Calculated properties

the gas-phase dissociative ionization e⁻ + Zn(NMe2) → Zn + NMe2⁺ + 2 e⁻ was studied in ωB97M-V//ωB97X-D3(BJ) (remark: not checked against measurements; a ground state's spin is unsure; the ion is taken intact, though it has a lower isomer), where its thermochemical onset at 0 K equals 9.15 eV.

A Zn atom (bonded to 4 O; 2.64 Å from the defect) at an O vacancy (charge 0; the missing O was bonded to 1 In, 1 Ga and 2 Zn; nearest metals Ga at 1.5 Å, Zn at 1.8 Å, In at 2.3 Å, Zn at 2.6 Å and Ga at 3.4 Å) in amorphous InGaZnO4 (cooled at 270 K/ps) was studied in LAK on r2SCAN geometries (remark: such values missed their lab check; a learned potential made the glass; the structure isn't a minimum in HSE06; includes a lasting rearrangement of the glass), where its ⁶⁷Zn quadrupole coupling C_Q (eQV_zz/h) equals 42.7 MHz.

An O atom (bonded to 2 In and 3 Zn; to 2 In and 2 Zn without the defect; 3.79 Å from the defect) at interstitial H (charge -1; as a hydroxyl; nearest metals Zn at 2.2 Å, Zn at 2.3 Å, In at 2.5 Å, In at 2.6 Å and In at 2.6 Å) in In-Zn-O in the amorphous phase (In:Zn at. ratio 1:3) was studied in HSE06 on r2SCAN geometries (remark: such values missed their lab check; a learned potential made the glass; it may ionize in a larger cell; metals trap two of the electrons, and in HSE06 such forms are almost never as stable as charge +1; includes a lasting rearrangement of the glass; the sign means little, as η is near 1), where its C_Q(¹⁷O) equals -1.48 MHz.

Within RPBE//r2SCAN+rVV10, the reaction Mg(acac)2* → Mg vacancy + Mg(acac)2(g) at a top Mg atom (originally bonded to 5 F) on MgF2(110) (1.58 nm² cell) (remark: not checked against measurements; a state may be metastable) is found to have a desorption energy of the etching product of 1.42 eV.